ωB97M-V//r2SCAN+rVV10 predicts that ZnEt2 adsorbed on bare rutile GeO2(110) (not dissociated, surface concentration 0.93E14 cm-2) (remark: not checked against measurements; depends on the slab's thickness; at best metastable, as a reacted form is lower in r2SCAN+rVV10) has an adsorption energy E_ads (negative = exothermic) of -1.09 eV.
DFT (r2SCAN) gives IrAl (CsCl prototype), Σ3 (112)[1-10] symmetric tilt grain boundary, Mn on Al site (solute swapped for an Al atom 1.3 Å from the plane of the boundary, one per 0.88 nm² of boundary area) (remark: not checked against measurements) an energy change on moving the solute from a substitutional site in bulk IrAl to the segregation site of -0.06 eV.